Computed values

According to r²SCAN, Ga replacing Zn (GaZn) in CuZnAs (space group No. 216) (1 in every 8 substituted) has a unit-cell parameter a of 5.774 Å, an average bond length at the dopant site (4 nearest neighbors) of 2.492 Å and a lattice volume change on a per-atom basis of 0.711 %.
According to HSE, Tc replacing Re (TcRe) in Cs3ReO4 (space group No. 44) (1 in every 4 substituted) has a unit-cell parameter a of 6.641 Å, a unit cell dimension b of 9.476 Å, a c of 6.478 Å, an average bond length at the dopant site (4 nearest neighbors) of 1.799 Å and a lattice volume change on a per-atom basis of -0.071 %.